Calculated properties

r2SCAN predicts that the (101) Sr3Mg8Cr(PO4)8 surface [P-1] has a surface energy of 0.74 J/m^2.
r²SCAN+D4 gives the (0001) Bi4As2Se3 surface [P-3m1] a surface energy of 0.13 J/m^2.
r2SCAN predicts that the (113) surface of Ba2AgGa7 [P-4m2] has a surface energy of 0.81 J/m^2.
r²SCAN+rVV10 predicts that the (021) HgSnSe surface [Cmme] has a surface energy of 0.36 J/m^2.
r2SCAN gives the (112) HfRhGe surface [Pnma] a surface energy of 1.82 J/m^2.
r2SCAN predicts that the (30-31) Cu3Ga surface [P6_3/mmc] has a surface energy of 1.39 J/m^2.
r2SCAN predicts that the (011) surface of Ba3SiS5 [Pnma] has a surface energy of 0.42 J/m^2.
r2SCAN predicts that the (10-10) Mg3Au2Zn surface [P-3m1] has a surface energy of 0.96 J/m^2.
r2SCAN gives the (001) La3Rh2B2N3 surface [I4/mmm] a surface energy of 0.95 J/m^2.
r²SCAN+rVV10 gives the (010) GaS2 surface [P-1] a surface energy of 0.15 J/m^2.
r2SCAN predicts that the (102) CaPt7(SO4)8 surface [P-1] (remark: may be polar) has a surface energy of 0.60 J/m^2.
r2SCAN predicts that the (221) NbSi15B8P8 surface [C2] (remark: may be polar) has a surface energy of 1.56 J/m^2.
r2SCAN gives the (221) surface of Ta3Sn [Pm-3n] a surface energy of 2.17 J/m^2.
r²SCAN+rVV10 gives the (301) Bi3SbS6 surface [P2_1/m] a surface energy of 0.38 J/m^2.
r²SCAN+rVV10 predicts that the (10-3) HfSe2S surface [P2_1/m] (remark: perhaps lowered by a distortion) has a surface energy of 0.28 J/m^2.
r2SCAN predicts that the (01-12) HfZrO surface [P3m1] has a surface energy of 1.69 J/m^2.